First-principles data

NaTbGeO$_4$ [Pnma, no. 62]
functional: DFT-r2SCAN
highest polar longitudinal frequency: 854 cm-1

CaGd2O4 [Pnma]
functional: r2SCAN and HSE06
highest polar longitudinal frequency: 631 cm-1

CsCrV$_2$O$_7$ [P2/c, no. 13]
functional: r2SCAN+U and HSE06
highest polar longitudinal frequency: 1037 cm-1

La$_2$ZnSe$_4$ [Fd$\bar{3}$m, no. 227]
functional: r2SCAN and r2SCAN+rVV10
highest polar longitudinal frequency: 215 cm-1

Sr3Al3N5 [P-1]
functional: DFT-r2SCAN
highest polar longitudinal frequency: 818 cm-1

Mn2Mo3O8 [P63mc]
functional: r2SCAN+U and HSE06
highest polar longitudinal frequency: 829 cm-1

Cs2KCrF6 [Fm-3m]
functional: r2SCAN+U and HSE06
highest polar longitudinal frequency: 565 cm-1

orthorhombic BaSi$_2$O$_5$
functional: DFT-r2SCAN
highest polar longitudinal frequency: 1175 cm-1

Li6VCl8 [Fm-3m]
functional: r2SCAN+U and HSE06
highest polar longitudinal frequency: 372 cm-1

Ta$_2$Rh$_2$GaSb [I$\bar{4}$2d, no. 122]
functional: DFT-r2SCAN
highest polar longitudinal frequency: 268 cm-1

BaCdP$_2$O$_7$ [P$\bar{1}$, no. 2]
functional: DFT-r2SCAN
highest polar longitudinal frequency: 1226 cm-1

rhombohedral NdAl3(BO3)4
functional: DFT-r2SCAN
highest polar longitudinal frequency: 1472 cm-1